Computed values

Task: estimate the HISS+SOC result for Ga4NP2As (Pmm2).
Answer: average volume per atom 18.0 Å3/atom

Task: estimate the r²SCAN result for Sc3TiIn4 (I4/mmm).
Answer: average volume per atom 21.5 Å3/atom

Q: What does HISS give for CoGa2S4 (I-4)?
A: The average volume per atom is 20.9 Å3/atom.

Q: What does HISS give for tetragonal LaPdAs (I4_1md)?
A: The average volume per atom is 22.6 Å3/atom.

Q: What does PBEsol give for orthorhombic MnCd3O4 (Pmmm) (remark: not the ground state)?
A: The average volume per atom is 12.4 Å3/atom.

Task: estimate the PBEsol result for GaAlAsSb (Pmm2) (at 3 GPa).
Answer: average volume per atom 24.7 Å3/atom

Task: estimate the rSCAN result for hexagonal SrPtAs (P-6m2).
Answer: average volume per atom 23.7 Å3/atom

Q: What does HSE06 give for tetragonal BaMgAl (I4/mmm) (uniaxial strain ε = +1% along [110])?
A: The average volume per atom is 32.3 Å3/atom.

Task: estimate the PBEsol result for tetragonal RhPt2Zn (P4/mmm).
Answer: average volume per atom 14.2 Å3/atom

Task: estimate the r²SCAN result for hexagonal V4AlSnC2 (P-6m2).
Answer: average volume per atom 12.6 Å3/atom

Q: What does r²SCAN give for orthorhombic La2Ni4AsPN2 (Amm2)?
A: The average volume per atom is 14.1 Å3/atom.

Q: What does LDA give for tetragonal MgRu2B2 (P4/mbm)?
A: The average volume per atom is 10.3 Å3/atom.

Q: What does LDA give for Hf3Te2 (I4/mmm) (+4.5% uniaxial strain along [100])?
A: The average volume per atom is 23.5 Å3/atom.

Q: What does r²SCAN give for trigonal KNaSbH (P3m1)?
A: The average volume per atom is 29.3 Å3/atom.

Q: What does vdW-DF2 give for cubic TiRuRhGe (F-43m)?
A: The average volume per atom is 15.4 Å3/atom.

Q: What does PBEsol give for tetragonal Mn2CdGe (I4mm)?
A: The average volume per atom is 14.5 Å3/atom.